According to rev-vdW-DF2, the band of the O-H stretch of hydrogen-bonded OH bonded to Si (the lower in wavenumber of 2 such; one mode per cell) at the reacting site before the step O-H* + O-Si(nPr)Cl2* → (O)2Si(nPr)Cl* + HCl (earlier: Si(nPr)Cl3 binds at O-H and loses Cl as HCl) on amorphous SiO₂ surface with 4.1 OH groups per nm² (1.5 nm² cell) (remark: not checked against measurements; one small patch, and a learned potential made the glass) has an out-of-plane IR intensity per cell of 0.2 km/mol.